Calculated properties

Formula & Symmetry & Theory & Result \\
\hline
TiIn₂TlI₆ & #1 & DFT-HSE06 & calculated band gap 1.82 eV \\
Hf2V2C3 & C2/m & DFT-r2SCAN & plasma frequency 3.32 eV; rms Fermi velocity 3.74 ×10⁵ m/s; resistivity times mean free path 18.5 ×10⁻¹⁶ Ω m²; lowest plasma frequency 2.56 eV; highest plasma frequency 3.64 eV; resistivity times mean free path along best axis 14.5 ×10⁻¹⁶ Ω m² \\